crystal, system, method, electron affinity χ [eV]
rock-salt CsCl, "(001) surface plane, d_slab = 10.6 Å", DFT (r2SCAN), 0.71